Within r²SCAN+rVV10, the chromium vanadium sulfide CrV₂S₆ (space group P2/c) (at a temperature of 300 K) is found to have a size of cubic forces relative to harmonic forces in per cent for classical thermal motion of 17, a Γ_4ph as a percentage of Γ_total for heat-carrying phonons of 6 and a percentage contribution of tunneling to thermal conductivity of 4.
Within r²SCAN+SOC, p-type carriers in strontium tungsten oxide Sr₂WO₅ (space group Pnma) is found to have a maximum PF/τ at 300 K of 10 ×10¹⁰ W/(m K² s), a maximum PF/τ at 600 K of 13 ×10¹⁰ W/(m K² s) and a maximum PF/τ at 900 K of 13 ×10¹⁰ W/(m K² s).
Within HSE06+SOC, electrons in Ba2CaWO6 (space group I4/m) is found to have a thermoelectric power at 600 K and a carrier density of 1e+18 cm⁻³ of -685 μV/K, a thermoelectric power at 600 K and a carrier density of 1e+19 cm⁻³ of -487 μV/K, a thermoelectric power at 600 K and a carrier density of 1e+20 cm⁻³ of -293 μV/K and a thermoelectric power at 600 K and a carrier density of 1e+21 cm⁻³ of -125 μV/K.
Within r2SCAN meta-GGA, Y(CN2)F (space group P21/m) is found to have a wavenumber ν̃ of the most intense IR line of 2098 cm-1, an IR intensity of the most intense mode of 3955 km/mol, a total IR intensity of 5696 km/mol and a wavenumber of the highest-lying longitudinal polar phonon of 2248 cm-1.
ZnCoAl4O8 (space group F-43m) was studied in r²SCAN+U, where its Zn RMS displacement per axis at 298 K equals 0.064 Å, its Co RMS displacement per axis at 298 K equals 0.062 Å, its Al RMS displacement per axis at 298 K equals 0.058 Å and its O RMS displacement per axis at 298 K equals 0.062 Å.
Within r2SCAN meta-GGA, half-Heusler SnPdTi is found to have a max. thickness-shear k² of 0.5 %, a largest thin-film piezoelectric coefficient e31,f of 0.30 C/m² and a maximum energy harvesting figure of merit of 0.36 GPa.
the holmium gallium oxide Ho₃GaO₆ (space group Cmc2₁) was studied in r2SCAN meta-GGA (remark: without LO-TO splitting), where its highest phonon wavenumber at q = 0 (without LO–TO splitting) equals 681 cm-1.
Within r²SCAN+rVV10, TmO₂H₂Cl (space group P2₁/m) (at a temperature of 300 K) is found to have a phonon thermal conductivity along the a axis of 5.2 W/mK, a b-direction phonon thermal conductivity kph of 8.5 W/mK and a lattice part of the thermal conductivity along c of 3.2 W/mK.
Within r2SCAN meta-GGA, SnCaTeO₆ (space group P312) (at a temperature of 300 K) is found to have a median vg (heat carriers, lowest-κ direction) of 1.6 km/s and a median τph (heat carriers, lowest-κ direction) of 16 ps.
Within r2SCAN meta-GGA, LaCuHf2N4 (space group Cmcm) (at 600 K) is found to have a κL along a in a single 100 nm grain of 3.3 W/mK, a phonon thermal conductivity in the b direction inside one 100 nm grain of 2.0 W/mK and a c-axis lattice thermal conductivity of a single 100 nm grain of 1.5 W/mK.
Mg2Zn3SeS4 (space group I-4m2) (at 600 K) was studied in r2SCAN meta-GGA, where its phonon thermal conductivity (κph) equals 5.9 W/mK, its κ_lat without phonon-isotope scattering equals 6.0 W/mK, its κL at 100 nm grain size equals 3.8 W/mK, its lattice thermal diffusivity αL equals 3.1 mm²/s, its isochoric heat capacity per unit volume equals 1.88 MJ/(m³ K) and its heat-capacity-weighted anharmonic linewidth (% of frequency) equals 3.2.
AgScS₂O₈ (space group C2/m) was studied in r2SCAN meta-GGA, where its average frequency weighted by the Ag partial VDOS equals 66 cm-1, its average frequency weighted by the Sc partial VDOS equals 279 cm-1, its average frequency weighted by the S partial VDOS equals 684 cm-1 and its average frequency weighted by the O partial VDOS equals 503 cm-1.
Within r²SCAN+rVV10, the potassium protactinium arsenide KPaAs₂ (space group R3̄m) is found to have an average on-site force constant of K of 33 N/m, an average on-site force constant of Pa of 195 N/m and an average on-site force constant of As of 101 N/m.
In experiments on Ta2C (P-3m1), the linear thermal expansion coefficient is 7.8 10⁻⁶/K. Within r2SCAN meta-GGA, anti-CdI2-type Ta₂C is found to have an a-axis CTE at 300 K of 4.4 ppm/K, an axial thermal expansivity (1/b)(db/dT) at 300 K of 4.4 ppm/K and an axial thermal expansivity αc at 300 K of 4.3 ppm/K.
the calcium zinc oxide CaZn₃O₄ (space group Cm) was studied in r2SCAN meta-GGA (remark: signs depend on the cell's orientation), where its piezo coefficient d31 equals -10.6 pC/N, its piezo coefficient d32 equals 4.4 pC/N, its piezo coefficient d33 equals 5.0 pC/N and its piezo coefficient d35 equals 2.0 pC/N.
Within HSE06 hybrid DFT, the barium tin fluoride Ba₂SnF₈ (space group C2/m) is found to have an electronic part of the relative permittivity (εel) of 2.08, a n of 1.44, a birefringence of 0.045, a sub-bandgap reflectance of 0.033 and a clamped-ion polarisability of 12.8 Å³ per formula unit.
Within r2SCAN meta-GGA, Li4TeO5 (space group P-1) is found to have an enthalpy of formation of -1.91 eV/atom.
Within r2SCAN meta-GGA, Bi₇O₅F₁₁ (space group C2) (remark: signs depend on the cell's orientation) is found to have a r43^el of -0.19 pm/V, a r61^el of -0.05 pm/V, a r52^el of -0.10 pm/V, a r63^el of -0.11 pm/V, a r12^el of -0.05 pm/V and a r32^el of -0.16 pm/V.
Au2Al (space group Pnma) was studied in r2SCAN meta-GGA, where its Au RMS displacement per axis at 298 K equals 0.105 Å and its Al RMS displacement per axis at 298 K equals 0.109 Å.
HgAg₂SiSe₃S (space group Cm) was studied in HSE06+SOC, where its intrinsic thermopower at 600 K with a scattering rate proportional to the density of states equals -1014 μV/K and its intrinsic thermopower at 900 K with a scattering rate proportional to the density of states equals -678 μV/K.
Within r2SCAN meta-GGA, In₂BaSi₃O₁₀ (space group P2₁/m) is found to have an average frequency weighted by the Ba partial VDOS of 102 cm-1, an average frequency weighted by the In partial VDOS of 169 cm-1, an average frequency weighted by the Si partial VDOS of 591 cm-1 and an average frequency weighted by the O partial VDOS of 493 cm-1.
P3-VNaS₂ was studied in r2SCAN meta-GGA, where its average frequency weighted by the Na partial VDOS equals 164 cm-1, its average frequency weighted by the V partial VDOS equals 190 cm-1 and its average frequency weighted by the S partial VDOS equals 242 cm-1.
Electrons in AgB3O5 (space group Pna21) was studied in HSE06+SOC, where its maximum PF/τ at 300 K equals 3.9 ×10¹⁰ W/(m K² s), its maximum PF/τ at 600 K equals 9.8 ×10¹⁰ W/(m K² s) and its maximum PF/τ at 900 K equals 16 ×10¹⁰ W/(m K² s).
Within HSE06+SOC, electrons in Sr2CdAs2 (space group Cmc21) is found to have a (PF/τ)_max (600 K, abs(S) ≥ 100 μV/K) of 3.9 ×10¹⁰ W/(m K² s) and a (PF/τ)_max (900 K, abs(S) ≥ 100 μV/K) of 8.7 ×10¹⁰ W/(m K² s).
Within r²SCAN+SOC, n-type conduction in NbZrO₄F (space group P222₁) is found to have a thermoelectric power at 900 K and a carrier density of 1e+18 cm⁻³ of -784 μV/K, a thermoelectric power at 900 K and a carrier density of 1e+19 cm⁻³ of -585 μV/K, a thermoelectric power at 900 K and a carrier density of 1e+20 cm⁻³ of -388 μV/K and a thermoelectric power at 900 K and a carrier density of 1e+21 cm⁻³ of -197 μV/K.
TlH₂PO₃ (space group Pna2₁) was studied in r2SCAN meta-GGA (remark: signs depend on the cell's orientation), where its piezoelectric constant e15 equals -0.04 C/m², its piezoelectric constant e24 equals -0.10 C/m², its piezoelectric constant e31 equals 0.06 C/m², its piezoelectric constant e32 equals 0.18 C/m² and its piezoelectric constant e33 equals 0.01 C/m².
Within r²SCAN+SOC, the cobalt boride CoB (space group Pnma) (remark: The undoped crystal's own electrons and holes change the coefficient by 10 μV/K or more up to 10²¹ per cm³ at 300 K, up to 10²¹ at 600 K and up to 10²¹ at 900 K, and the second set's often at heavier doping and lower temperature too. Those values, of which some even have their sign reversed, hang on the overlap, and on giving electrons and holes the same relaxation time. r2SCAN can close a real gap. HSE06 gives these bands a gap of 0.11 eV) is found to have an intrinsic thermopower at 300 K with a scattering rate proportional to the density of states of -10 μV/K, an intrinsic thermopower at 600 K with a scattering rate proportional to the density of states of -42 μV/K and an intrinsic thermopower at 900 K with a scattering rate proportional to the density of states of -71 μV/K.
AlN (space group R3m) (at 300 K) was studied in r2SCAN meta-GGA, where its size of cubic forces relative to harmonic forces in per cent for classical thermal motion equals 12, its Γ_4ph as a percentage of Γ_total for heat-carrying phonons equals 2 and its percentage contribution of tunneling to thermal conductivity equals 0.00.
Within r²SCAN+rVV10 and r²SCAN, the thallium bismuth sulfide TlBiS₂ (space group R3̄m) is found to have a wavenumber ν̃ of the most intense IR line of 87 cm-1, an IR intensity of the most intense mode of 2647 km/mol, a total IR intensity of 3527 km/mol and a wavenumber of the highest-lying longitudinal polar phonon of 241 cm-1.
Within r2SCAN meta-GGA, Ta₂Nd₂O₇Cl₂ (space group C2/m) is found to have a mean energy of the longitudinal polar phonons of 68 meV.
Within r²SCAN+rVV10 and r²SCAN, the silver magnesium indium selenide AgMgInSe₃ (space group Cm) is found to have a 44 component of the elastic stiffness tensor in Voigt notation of 16.8 GPa, a 55 component of the elastic stiffness tensor in Voigt notation of 14.4 GPa, a 66 component of the elastic stiffness tensor in Voigt notation of 9.0 GPa, a 15 component of the elastic stiffness tensor in Voigt notation of -2.2 GPa, a 25 component of the elastic stiffness tensor in Voigt notation of -4.8 GPa and a 35 component of the elastic stiffness tensor in Voigt notation of 6.1 GPa.
the cadmium cobalt fluoride CdCo₂F₆ (space group P3̄1m) was studied in r²SCAN+U, where its root mean square atomic displacement (Cd, ∥ c, 298 K) equals 0.084 Å, its rms displacement of Cd perpendicular to c at 298 K equals 0.089 Å, its root mean square atomic displacement (Co, ∥ c, 298 K) equals 0.107 Å, its rms displacement of Co perpendicular to c at 298 K equals 0.081 Å, its root mean square atomic displacement (F, ∥ c, 298 K) equals 0.124 Å and its rms displacement of F perpendicular to c at 298 K equals 0.109 Å.